Simulation summary

[PET-OMat-S (machine-learned potential)] Mg6SiO8 [Fm-3m, no. 225]: G_VRH = 106.0 GPa, Young's modulus (Voigt–Reuss–Hill average) = 254.9 GPa, elastic stiffness constant C11 = 256.2 GPa, elastic stiffness constant C12 = 86.20 GPa, elastic stiffness constant C44 = 122.8 GPa, Poisson's ratio (Voigt–Reuss–Hill average) = 0.203
[r2SCAN] BaAgBiTe3 [P21/m, no. 11], in the BaAgBiSe3 lattice: mean nearest-neighbour distance = 2.967 angstrom, Te-site bond distance averaged over the first neighbor shell = 3.118 angstrom
[r2SCAN] LaNi2AsN [Cmcm, no. 63]: DOS near EF (about ±0.4 eV) = 0.657 states/eV per atom
[PET-OMat-S+D3(BJ) (machine-learned potential)] AsSeBr [R3m, no. 160]: lowest zone-center optical phonon frequency (negative if imaginary) = 88.52 cm⁻¹, average lattice thermal conductivity at room temperature = 3.077 W/(m·K), basal-plane (⊥ c) lattice thermal conductivity at room temperature = 4.319 W/(m·K), c-axis κ_lat at room temperature = 0.592 W/(m·K), directionally averaged lattice thermal conductivity at room temperature without isotope scattering = 3.092 W/(m·K)